First-principles data

Compound	Case	Theory	Remark	Total energy relative to the ferroelectric orthorhombic (Pca2_1) film [meV per formula unit]
polar orthorhombic (Pca21) ZrO2	clamped to the polar phase's (101) plane at +1% biaxial strain, in its own lowest orientation	GGA-PBEsol	not checked against measurements	-0.2